Computed values

Boltzmann equation in PET-MAD, on a structure that the potential relaxed and DFT didn't predicts that the rubidium bismuth selenide RbBiSe2 (R-3m) (temperature: 300) has an average lattice thermal conductivity at 300 K from the Boltzmann transport equation with a machine-learned potential of 1.21 W/(m K), a highest principal lattice thermal conductivity at 300 K from the Peierls–Boltzmann equation with a machine-learned force field of 1.32 W/(m K), a phonon thermal conductivity κ_ph in the direction where it is lowest, from the Boltzmann equation with an ML potential at 300 K of 1.00 W/(m K), a ratio of maximum to minimum directional lattice thermal conductivity at 300 K from the Boltzmann transport equation with a machine learning interatomic potential of 1.31, a mean phonon thermal conductivity κ_ph at 300 K for isotopically pure material (Boltzmann transport, machine-learned force field) of 1.22 W/(m K) and an average phonon linewidth-to-frequency ratio at 300 K from the Boltzmann transport equation with a machine-learned interatomic potential of 6.9 %.
Boltzmann equation in PET-MAD (on a structure that the potential relaxed and DFT didn't) gives the gold rhodium oxide AuRhO2 (R-3m) (temperature: 300) an average lattice thermal conductivity at 300 K from the Boltzmann transport equation with a machine-learned potential of 77.60 W/(m K), a highest principal lattice thermal conductivity at 300 K from the Peierls–Boltzmann equation with a machine-learned force field of 78.80 W/(m K), a phonon thermal conductivity κ_ph in the direction where it is lowest, from the Boltzmann equation with an ML potential at 300 K of 75.2 W/(m K), a ratio of maximum to minimum directional lattice thermal conductivity at 300 K from the Boltzmann transport equation with a machine learning interatomic potential of 1.05, a mean phonon thermal conductivity κ_ph at 300 K for isotopically pure material (Boltzmann transport, machine-learned force field) of 77.60 W/(m K) and an average phonon linewidth-to-frequency ratio at 300 K from the Boltzmann transport equation with a machine-learned interatomic potential of 0.4 %.
Boltzmann equation in PET-MAD, on a structure that the potential relaxed and DFT didn't predicts that Zn2As2Te (P2221) (temperature: 300, grain: 50) has an average lattice thermal conductivity at 300 K from the Boltzmann transport equation with a machine-learned potential of 5.30 W/(m K), a highest principal lattice thermal conductivity at 300 K from the Peierls–Boltzmann equation with a machine-learned force field of 6.20 W/(m K), a phonon thermal conductivity κ_ph in the direction where it is lowest, from the Boltzmann equation with an ML potential at 300 K of 4.55 W/(m K), a ratio of maximum to minimum directional lattice thermal conductivity at 300 K from the Boltzmann transport equation with a machine learning interatomic potential of 1.36, a mean phonon thermal conductivity κ_ph at 300 K for isotopically pure material (Boltzmann transport, machine-learned force field) of 5.38 W/(m K) and an average phonon linewidth-to-frequency ratio at 300 K from the Boltzmann transport equation with a machine-learned interatomic potential of 1.2 %.
Boltzmann equation in PET-MAD, on a structure that the potential relaxed and DFT didn't predicts that CsBi5Te8 (C2/m) (temperature: 300) has an average lattice thermal conductivity at 300 K from the Boltzmann transport equation with a machine-learned potential of 0.38 W/(m K), a highest principal lattice thermal conductivity at 300 K from the Peierls–Boltzmann equation with a machine-learned force field of 0.57 W/(m K), a phonon thermal conductivity κ_ph in the direction where it is lowest, from the Boltzmann equation with an ML potential at 300 K of 0.24 W/(m K), a ratio of maximum to minimum directional lattice thermal conductivity at 300 K from the Boltzmann transport equation with a machine learning interatomic potential of 2.42, a mean phonon thermal conductivity κ_ph at 300 K for isotopically pure material (Boltzmann transport, machine-learned force field) of 0.38 W/(m K) and an average phonon linewidth-to-frequency ratio at 300 K from the Boltzmann transport equation with a machine-learned interatomic potential of 7.1 %.
Boltzmann equation in PET-MAD, on a structure that the potential relaxed and DFT didn't gives the rubidium strontium lanthanum fluoride RbSr2LaF8 (I4/mmm) (temperature: 300) an average lattice thermal conductivity at 300 K from the Boltzmann transport equation with a machine-learned potential of 3.91 W/(m K), a highest principal lattice thermal conductivity at 300 K from the Peierls–Boltzmann equation with a machine-learned force field of 4.02 W/(m K), a phonon thermal conductivity κ_ph in the direction where it is lowest, from the Boltzmann equation with an ML potential at 300 K of 3.85 W/(m K), a ratio of maximum to minimum directional lattice thermal conductivity at 300 K from the Boltzmann transport equation with a machine learning interatomic potential of 1.04, a mean phonon thermal conductivity κ_ph at 300 K for isotopically pure material (Boltzmann transport, machine-learned force field) of 3.91 W/(m K) and an average phonon linewidth-to-frequency ratio at 300 K from the Boltzmann transport equation with a machine-learned interatomic potential of 3.5 %.
Boltzmann equation in PET-MAD, on a structure that the potential relaxed and DFT didn't gives In7GeIrO7 (R3m) (temperature: 300) an average lattice thermal conductivity at 300 K from the Boltzmann transport equation with a machine-learned potential of 5.98 W/(m K), a highest principal lattice thermal conductivity at 300 K from the Peierls–Boltzmann equation with a machine-learned force field of 6.27 W/(m K), a phonon thermal conductivity κ_ph in the direction where it is lowest, from the Boltzmann equation with an ML potential at 300 K of 5.83 W/(m K), a ratio of maximum to minimum directional lattice thermal conductivity at 300 K from the Boltzmann transport equation with a machine learning interatomic potential of 1.08, a mean phonon thermal conductivity κ_ph at 300 K for isotopically pure material (Boltzmann transport, machine-learned force field) of 5.98 W/(m K) and an average phonon linewidth-to-frequency ratio at 300 K from the Boltzmann transport equation with a machine-learned interatomic potential of 2.5 %.
Boltzmann equation in PET-MAD, on a structure that the potential relaxed and DFT didn't gives the calcium mercury fluoride Ca2HgF6 (Immm) (temperature: 300) an average lattice thermal conductivity at 300 K from the Boltzmann transport equation with a machine-learned potential of 2.99 W/(m K), a highest principal lattice thermal conductivity at 300 K from the Peierls–Boltzmann equation with a machine-learned force field of 3.37 W/(m K), a phonon thermal conductivity κ_ph in the direction where it is lowest, from the Boltzmann equation with an ML potential at 300 K of 2.55 W/(m K), a ratio of maximum to minimum directional lattice thermal conductivity at 300 K from the Boltzmann transport equation with a machine learning interatomic potential of 1.32, a mean phonon thermal conductivity κ_ph at 300 K for isotopically pure material (Boltzmann transport, machine-learned force field) of 3.00 W/(m K) and an average phonon linewidth-to-frequency ratio at 300 K from the Boltzmann transport equation with a machine-learned interatomic potential of 5.7 %.
Boltzmann equation in PET-MAD, on a structure that the potential relaxed and DFT didn't gives PbGa2O4 (Ama2) (temperature: 300) an average lattice thermal conductivity at 300 K from the Boltzmann transport equation with a machine-learned potential of 1.36 W/(m K), a highest principal lattice thermal conductivity at 300 K from the Peierls–Boltzmann equation with a machine-learned force field of 1.62 W/(m K), a phonon thermal conductivity κ_ph in the direction where it is lowest, from the Boltzmann equation with an ML potential at 300 K of 1.22 W/(m K), a ratio of maximum to minimum directional lattice thermal conductivity at 300 K from the Boltzmann transport equation with a machine learning interatomic potential of 1.32, a mean phonon thermal conductivity κ_ph at 300 K for isotopically pure material (Boltzmann transport, machine-learned force field) of 1.37 W/(m K) and an average phonon linewidth-to-frequency ratio at 300 K from the Boltzmann transport equation with a machine-learned interatomic potential of 4.7 %.
Boltzmann equation in PET-MAD, on a structure that the potential relaxed and DFT didn't gives CdSnF6 (R-3) (temperature: 300) an average lattice thermal conductivity at 300 K from the Boltzmann transport equation with a machine-learned potential of 2.36 W/(m K), a highest principal lattice thermal conductivity at 300 K from the Peierls–Boltzmann equation with a machine-learned force field of 2.97 W/(m K), a phonon thermal conductivity κ_ph in the direction where it is lowest, from the Boltzmann equation with an ML potential at 300 K of 2.05 W/(m K), a ratio of maximum to minimum directional lattice thermal conductivity at 300 K from the Boltzmann transport equation with a machine learning interatomic potential of 1.45, a mean phonon thermal conductivity κ_ph at 300 K for isotopically pure material (Boltzmann transport, machine-learned force field) of 2.36 W/(m K) and an average phonon linewidth-to-frequency ratio at 300 K from the Boltzmann transport equation with a machine-learned interatomic potential of 5.1 %.
Boltzmann equation in PET-MAD, on a structure that the potential relaxed and DFT didn't gives potassium lanthanum tetrafluoride (R-3m) (temperature: 300) an average lattice thermal conductivity at 300 K from the Boltzmann transport equation with a machine-learned potential of 3.17 W/(m K), a highest principal lattice thermal conductivity at 300 K from the Peierls–Boltzmann equation with a machine-learned force field of 3.96 W/(m K), a phonon thermal conductivity κ_ph in the direction where it is lowest, from the Boltzmann equation with an ML potential at 300 K of 1.59 W/(m K), a ratio of maximum to minimum directional lattice thermal conductivity at 300 K from the Boltzmann transport equation with a machine learning interatomic potential of 2.50, a mean phonon thermal conductivity κ_ph at 300 K for isotopically pure material (Boltzmann transport, machine-learned force field) of 3.17 W/(m K) and an average phonon linewidth-to-frequency ratio at 300 K from the Boltzmann transport equation with a machine-learned interatomic potential of 4.6 %.
Boltzmann equation in PET-MAD, on a structure that the potential relaxed and DFT didn't gives marcasite-type osmium diantimonide (temperature: 300) an average lattice thermal conductivity at 300 K from the Boltzmann transport equation with a machine-learned potential of 20.61 W/(m K), a highest principal lattice thermal conductivity at 300 K from the Peierls–Boltzmann equation with a machine-learned force field of 23.19 W/(m K), a phonon thermal conductivity κ_ph in the direction where it is lowest, from the Boltzmann equation with an ML potential at 300 K of 18.25 W/(m K), a ratio of maximum to minimum directional lattice thermal conductivity at 300 K from the Boltzmann transport equation with a machine learning interatomic potential of 1.27, a mean phonon thermal conductivity κ_ph at 300 K for isotopically pure material (Boltzmann transport, machine-learned force field) of 21.14 W/(m K) and an average phonon linewidth-to-frequency ratio at 300 K from the Boltzmann transport equation with a machine-learned interatomic potential of 0.3 %.
Boltzmann equation in PET-MAD, on a structure that the potential relaxed and DFT didn't predicts that FePS (P21/c) (temperature: 300) has an average lattice thermal conductivity at 300 K from the Boltzmann transport equation with a machine-learned potential of 55.17 W/(m K), a highest principal lattice thermal conductivity at 300 K from the Peierls–Boltzmann equation with a machine-learned force field of 61.67 W/(m K), a phonon thermal conductivity κ_ph in the direction where it is lowest, from the Boltzmann equation with an ML potential at 300 K of 45.72 W/(m K), a ratio of maximum to minimum directional lattice thermal conductivity at 300 K from the Boltzmann transport equation with a machine learning interatomic potential of 1.35, a mean phonon thermal conductivity κ_ph at 300 K for isotopically pure material (Boltzmann transport, machine-learned force field) of 58.51 W/(m K) and an average phonon linewidth-to-frequency ratio at 300 K from the Boltzmann transport equation with a machine-learned interatomic potential of 0.1 %.
Boltzmann equation in PET-MAD, on a structure that the potential relaxed and DFT didn't predicts that LiAlSi2S6 (Cc) (temperature: 300) has an average lattice thermal conductivity at 300 K from the Boltzmann transport equation with a machine-learned potential of 1.35 W/(m K), a highest principal lattice thermal conductivity at 300 K from the Peierls–Boltzmann equation with a machine-learned force field of 1.78 W/(m K), a phonon thermal conductivity κ_ph in the direction where it is lowest, from the Boltzmann equation with an ML potential at 300 K of 0.85 W/(m K), a ratio of maximum to minimum directional lattice thermal conductivity at 300 K from the Boltzmann transport equation with a machine learning interatomic potential of 2.09, a mean phonon thermal conductivity κ_ph at 300 K for isotopically pure material (Boltzmann transport, machine-learned force field) of 1.36 W/(m K) and an average phonon linewidth-to-frequency ratio at 300 K from the Boltzmann transport equation with a machine-learned interatomic potential of 3.6 %.
Boltzmann equation in PET-MAD, on a structure that the potential relaxed and DFT didn't predicts that cadmium metaphosphate (C2/c) (temperature: 300) has an average lattice thermal conductivity at 300 K from the Boltzmann transport equation with a machine-learned potential of 1.66 W/(m K), a highest principal lattice thermal conductivity at 300 K from the Peierls–Boltzmann equation with a machine-learned force field of 3.43 W/(m K), a phonon thermal conductivity κ_ph in the direction where it is lowest, from the Boltzmann equation with an ML potential at 300 K of 0.64 W/(m K), a ratio of maximum to minimum directional lattice thermal conductivity at 300 K from the Boltzmann transport equation with a machine learning interatomic potential of 5.35, a mean phonon thermal conductivity κ_ph at 300 K for isotopically pure material (Boltzmann transport, machine-learned force field) of 1.67 W/(m K) and an average phonon linewidth-to-frequency ratio at 300 K from the Boltzmann transport equation with a machine-learned interatomic potential of 7.6 %.
Boltzmann equation in PET-MAD, on a structure that the potential relaxed and DFT didn't predicts that sodium lutetium sulfide (R-3m) (temperature: 300) has an average lattice thermal conductivity at 300 K from the Boltzmann transport equation with a machine-learned potential of 5.27 W/(m K), a highest principal lattice thermal conductivity at 300 K from the Peierls–Boltzmann equation with a machine-learned force field of 6.42 W/(m K), a phonon thermal conductivity κ_ph in the direction where it is lowest, from the Boltzmann equation with an ML potential at 300 K of 2.99 W/(m K), a ratio of maximum to minimum directional lattice thermal conductivity at 300 K from the Boltzmann transport equation with a machine learning interatomic potential of 2.15, a mean phonon thermal conductivity κ_ph at 300 K for isotopically pure material (Boltzmann transport, machine-learned force field) of 5.29 W/(m K) and an average phonon linewidth-to-frequency ratio at 300 K from the Boltzmann transport equation with a machine-learned interatomic potential of 1.6 %.
Boltzmann equation in PET-MAD, on a structure that the potential relaxed and DFT didn't gives LuBi2O4I (P4/mmm) (temperature: 300) an average lattice thermal conductivity at 300 K from the Boltzmann transport equation with a machine-learned potential of 4.30 W/(m K), a highest principal lattice thermal conductivity at 300 K from the Peierls–Boltzmann equation with a machine-learned force field of 6.17 W/(m K), a phonon thermal conductivity κ_ph in the direction where it is lowest, from the Boltzmann equation with an ML potential at 300 K of 0.55 W/(m K), a ratio of maximum to minimum directional lattice thermal conductivity at 300 K from the Boltzmann transport equation with a machine learning interatomic potential of 11.12, a mean phonon thermal conductivity κ_ph at 300 K for isotopically pure material (Boltzmann transport, machine-learned force field) of 4.30 W/(m K) and an average phonon linewidth-to-frequency ratio at 300 K from the Boltzmann transport equation with a machine-learned interatomic potential of 3.7 %.
Boltzmann equation in PET-MAD, on a structure that the potential relaxed and DFT didn't gives the yttrium niobium sulfide YNb3S6 (Cm) (temperature: 300) an average lattice thermal conductivity at 300 K from the Boltzmann transport equation with a machine-learned potential of 9.81 W/(m K), a highest principal lattice thermal conductivity at 300 K from the Peierls–Boltzmann equation with a machine-learned force field of 12.84 W/(m K), a phonon thermal conductivity κ_ph in the direction where it is lowest, from the Boltzmann equation with an ML potential at 300 K of 5.04 W/(m K), a ratio of maximum to minimum directional lattice thermal conductivity at 300 K from the Boltzmann transport equation with a machine learning interatomic potential of 2.55, a mean phonon thermal conductivity κ_ph at 300 K for isotopically pure material (Boltzmann transport, machine-learned force field) of 9.87 W/(m K) and an average phonon linewidth-to-frequency ratio at 300 K from the Boltzmann transport equation with a machine-learned interatomic potential of 0.5 %.
Boltzmann equation in PET-MAD, on a structure that the potential relaxed and DFT didn't predicts that the potassium copper sulfide KCuS (Pnma) (temperature: 300) has an average lattice thermal conductivity at 300 K from the Boltzmann transport equation with a machine-learned potential of 1.14 W/(m K), a highest principal lattice thermal conductivity at 300 K from the Peierls–Boltzmann equation with a machine-learned force field of 1.86 W/(m K), a phonon thermal conductivity κ_ph in the direction where it is lowest, from the Boltzmann equation with an ML potential at 300 K of 0.63 W/(m K), a ratio of maximum to minimum directional lattice thermal conductivity at 300 K from the Boltzmann transport equation with a machine learning interatomic potential of 2.94, a mean phonon thermal conductivity κ_ph at 300 K for isotopically pure material (Boltzmann transport, machine-learned force field) of 1.14 W/(m K) and an average phonon linewidth-to-frequency ratio at 300 K from the Boltzmann transport equation with a machine-learned interatomic potential of 5.2 %.
Boltzmann equation in PET-MAD, on a structure that the potential relaxed and DFT didn't predicts that strontium fluoride iodide (P4/nmm) (temperature: 300) has an average lattice thermal conductivity at 300 K from the Boltzmann transport equation with a machine-learned potential of 2.24 W/(m K), a highest principal lattice thermal conductivity at 300 K from the Peierls–Boltzmann equation with a machine-learned force field of 3.07 W/(m K), a phonon thermal conductivity κ_ph in the direction where it is lowest, from the Boltzmann equation with an ML potential at 300 K of 0.58 W/(m K), a ratio of maximum to minimum directional lattice thermal conductivity at 300 K from the Boltzmann transport equation with a machine learning interatomic potential of 5.33, a mean phonon thermal conductivity κ_ph at 300 K for isotopically pure material (Boltzmann transport, machine-learned force field) of 2.24 W/(m K) and an average phonon linewidth-to-frequency ratio at 300 K from the Boltzmann transport equation with a machine-learned interatomic potential of 3.1 %.
Boltzmann equation in PET-MAD, on a structure that the potential relaxed and DFT didn't gives diindium triselenide (Cc) (temperature: 300) an average lattice thermal conductivity at 300 K from the Boltzmann transport equation with a machine-learned potential of 1.47 W/(m K), a highest principal lattice thermal conductivity at 300 K from the Peierls–Boltzmann equation with a machine-learned force field of 2.05 W/(m K), a phonon thermal conductivity κ_ph in the direction where it is lowest, from the Boltzmann equation with an ML potential at 300 K of 1.03 W/(m K), a ratio of maximum to minimum directional lattice thermal conductivity at 300 K from the Boltzmann transport equation with a machine learning interatomic potential of 2.00, a mean phonon thermal conductivity κ_ph at 300 K for isotopically pure material (Boltzmann transport, machine-learned force field) of 1.47 W/(m K) and an average phonon linewidth-to-frequency ratio at 300 K from the Boltzmann transport equation with a machine-learned interatomic potential of 3.4 %. Experimentally, In2Se3 (α) has a thermal conductivity of 1.05 W/(m K) (300 K).
Boltzmann equation in PET-MAD, on a structure that the potential relaxed and DFT didn't predicts that the rubidium calcium iodide RbCaI3 (Pnma) (temperature: 300) has an average lattice thermal conductivity at 300 K from the Boltzmann transport equation with a machine-learned potential of 0.37 W/(m K), a highest principal lattice thermal conductivity at 300 K from the Peierls–Boltzmann equation with a machine-learned force field of 0.41 W/(m K), a phonon thermal conductivity κ_ph in the direction where it is lowest, from the Boltzmann equation with an ML potential at 300 K of 0.32 W/(m K), a ratio of maximum to minimum directional lattice thermal conductivity at 300 K from the Boltzmann transport equation with a machine learning interatomic potential of 1.28, a mean phonon thermal conductivity κ_ph at 300 K for isotopically pure material (Boltzmann transport, machine-learned force field) of 0.37 W/(m K) and an average phonon linewidth-to-frequency ratio at 300 K from the Boltzmann transport equation with a machine-learned interatomic potential of 7.1 %.
Boltzmann equation in PET-MAD, on a structure that the potential relaxed and DFT didn't predicts that sodium technetate(VII) (I41/a) (temperature: 300) has an average lattice thermal conductivity at 300 K from the Boltzmann transport equation with a machine-learned potential of 0.96 W/(m K), a highest principal lattice thermal conductivity at 300 K from the Peierls–Boltzmann equation with a machine-learned force field of 1.02 W/(m K), a phonon thermal conductivity κ_ph in the direction where it is lowest, from the Boltzmann equation with an ML potential at 300 K of 0.84 W/(m K), a ratio of maximum to minimum directional lattice thermal conductivity at 300 K from the Boltzmann transport equation with a machine learning interatomic potential of 1.22, a mean phonon thermal conductivity κ_ph at 300 K for isotopically pure material (Boltzmann transport, machine-learned force field) of 0.98 W/(m K) and an average phonon linewidth-to-frequency ratio at 300 K from the Boltzmann transport equation with a machine-learned interatomic potential of 7.8 %.
Boltzmann equation in PET-OMat, on a structure that the potential relaxed and DFT didn't predicts that the potassium nickel aluminum oxide KNi2AlO6 (C2/m) (temperature: 300) has an average lattice thermal conductivity at 300 K from the Boltzmann transport equation with a machine-learned potential of 13.41 W/(m K), a highest principal lattice thermal conductivity at 300 K from the Peierls–Boltzmann equation with a machine-learned force field of 20.07 W/(m K), a phonon thermal conductivity κ_ph in the direction where it is lowest, from the Boltzmann equation with an ML potential at 300 K of 1.01 W/(m K), a ratio of maximum to minimum directional lattice thermal conductivity at 300 K from the Boltzmann transport equation with a machine learning interatomic potential of 19.85, a mean phonon thermal conductivity κ_ph at 300 K for isotopically pure material (Boltzmann transport, machine-learned force field) of 14.02 W/(m K) and an average phonon linewidth-to-frequency ratio at 300 K from the Boltzmann transport equation with a machine-learned interatomic potential of 1.5 %.
Boltzmann equation in PET-MAD (on a structure that the potential relaxed and DFT didn't) gives BeAuScS3 (P3m1) (temperature: 300) an average lattice thermal conductivity at 300 K from the Boltzmann transport equation with a machine-learned potential of 12.80 W/(m K), a highest principal lattice thermal conductivity at 300 K from the Peierls–Boltzmann equation with a machine-learned force field of 13.80 W/(m K), a phonon thermal conductivity κ_ph in the direction where it is lowest, from the Boltzmann equation with an ML potential at 300 K of 10.8 W/(m K), a ratio of maximum to minimum directional lattice thermal conductivity at 300 K from the Boltzmann transport equation with a machine learning interatomic potential of 1.27, a mean phonon thermal conductivity κ_ph at 300 K for isotopically pure material (Boltzmann transport, machine-learned force field) of 12.90 W/(m K) and an average phonon linewidth-to-frequency ratio at 300 K from the Boltzmann transport equation with a machine-learned interatomic potential of 1.7 %.